DFT results

ordered In0.5Al0.25Ga0.25P0.5As0.5 (space group Fmm2), Fe atom occupying an Al lattice site, site fraction 1/4 / GGA-PBEsol (remark: doubtful: the moment doesn't fit the electron count, so bands are partly filled on this k-mesh) / total magnetic moment per cell 3.924 μB / maximum site-projected spin moment 2.762 μB
ordered PtS0.25Se1.75, Sb atom occupying a Pt lattice site (site 1 of 3) in a sheet, site fraction 1/8 / GGA-PBEsol (remark: doubtful) / total magnetic moment per cell 0.406 μB / maximum site-projected spin moment 0.041 μB
AgCu3I4 (space group P-43m), Cd atom occupying an Ag lattice site, site fraction 1/4 / r²SCAN / total magnetic moment per cell 0.990 μB / maximum site-projected spin moment 0.204 μB
ordered SnSe0.5Te0.5 (space group R-3m), neutral Te monovacancy, 28-atom simulation cell / HSE (remark: doubtful) / total magnetic moment per cell 0.000 μB
lithium hydroxide (LiOH) (space group P4/nmm), Mn atom occupying a Li lattice site, site fraction 1/16 / DFT-LDA / total magnetic moment per cell 4 μB / maximum site-projected spin moment 3.365 μB
Pb2SnI6 (space group P-3m1), neutral Sn vacancy, 36-atom cell / GGA-PBEsol (remark: doubtful: the moment doesn't fit the electron count, so bands are partly filled on this k-mesh) / total magnetic moment per cell 1.557 μB / maximum site-projected spin moment 0.101 μB
GeBi2Sb2Se7 (space group P3m1), Ti atom occupying a Sb lattice site (site 2 of 2), site fraction 1/6 / DFT-LDA (remark: doubtful: the moment doesn't fit the electron count, so bands are partly filled on this k-mesh) / total magnetic moment per cell 0.790 μB / maximum site-projected spin moment 0.778 μB
ordered W0.5Mo0.5O3 (space group Cmm2), N atom occupying an O lattice site (site 3 of 4), with 4.17% nitrogen / r²SCAN / total magnetic moment per cell 1 μB / maximum site-projected spin moment 0.517 μB
hexagonal lithium iodate, neutral I monovacancy, 30-atom simulation cell / GGA-PBEsol / total magnetic moment per cell 1 μB / maximum site-projected spin moment 0.268 μB
ordered In1.5Ga0.5O3 (space group R3), W atom occupying an In lattice site (site 3 of 3), site fraction 1/12 / GGA-PBE (remark: doubtful: the moment doesn't fit the electron count, so bands are partly filled on this k-mesh) / total magnetic moment per cell 1.428 μB / maximum site-projected spin moment 0.887 μB
boron nitride (BN) (space group Fmm2), neutral B monovacancy, 24-atom simulation cell / DFT-LDA (remark: doubtful: the moment doesn't fit the electron count, so bands are partly filled on this k-mesh) / total magnetic moment per cell 2.557 μB / maximum site-projected spin moment 0.682 μB
Ga3Al5As4Sb4 (space group P3m1), Be substituting for Al (site 4 of 5), 20% Be / PBEsol+D3(BJ) (remark: doubtful) / total magnetic moment per cell 0.144 μB / maximum site-projected spin moment 0.018 μB
wurtzite zinc sulphide, neutral interstitial Li atom, 36-atom simulation cell / PBE0 / total magnetic moment per cell 0.999 μB / maximum site-projected spin moment 0.018 μB
ordered Cs0.5Rb0.5Cl0.75Br0.25 (space group Pmm2), Te atom occupying a Cl lattice site (next to 4 Br, 2 Cl, 4 Cs and 4 Rb), +0.8% equibiaxial strain parallel to (100), a {110} plane of the underlying tetragonal lattice, Te doping level 16.7% / PBE+D3 (remark: doubtful) / total magnetic moment per cell 1 μB / maximum site-projected spin moment 0.656 μB
ordered Ga1.5Al4.5O8N (space group P1), middle impurity pair / GGA-PBEsol / total magnetic moment per cell 2 μB / maximum site-projected spin moment 0.570 μB / defect pairing energy (negative when pairing is favourable) 0.207 eV
CdMgTe2 (space group P3m1), Sb substituting for Te (next to 1 Cd and 3 Mg), 1 in 18 / GGA-PBE (remark: doubtful: the moment doesn't fit the electron count, so bands are partly filled on this k-mesh) / total magnetic moment per cell 0.514 μB / maximum site-projected spin moment 0.101 μB
ordered InP0.5As0.5 (space group P-4m2), neutral In monovacancy, 32-atom simulation cell / GGA-PBEsol (remark: doubtful: the moment doesn't fit the electron count, so bands are partly filled on this k-mesh) / total magnetic moment per cell 1.879 μB / maximum site-projected spin moment 0.311 μB
ordered W0.5Mo0.5Se1.25Te0.75 (space group P3m1), vanadium atom occupying a Mo lattice site (site 1 of 2), site fraction 1/6 / PBE+D3(BJ) (remark: doubtful) / total magnetic moment per cell 0.163 μB / maximum site-projected spin moment 0.029 μB
LaAlO3 (space group Imma), Zn substituting for Al, 1 in 8 / r²SCAN / total magnetic moment per cell 1 μB / maximum site-projected spin moment 0.127 μB
wurtzite magnesium telluride (space group P63mc), neutral interstitial Cu atom, -0.75% biaxial strain in the (0001) plane, 36-atom supercell / PBEsol+D3 (remark: doubtful) / total magnetic moment per cell 0.242 μB / maximum site-projected spin moment 0.081 μB
InGa3N4 (space group P63mc), neutral N interstitial, 48-atom cell / GGA-PBEsol / total magnetic moment per cell 1 μB / maximum site-projected spin moment 0.217 μB
trigonal magnesium antimonide, Ag atom occupying a Mg lattice site (6-fold site), doped at 1 in 27, biaxially strained by -1.5% in the (0001) plane / AM05 (remark: doubtful) / total magnetic moment per cell 0.441 μB / maximum site-projected spin moment 0.042 μB
GeSi2N4 (space group Pm), C atom occupying a N lattice site (site 5 of 8), site fraction 1/16 / GGA-PBEsol / total magnetic moment per cell 1 μB / maximum site-projected spin moment 0.371 μB
Hf2Sn6PS15 (space group Cm), far pair / AM05 / total magnetic moment per cell 2 μB / maximum site-projected spin moment 0.349 μB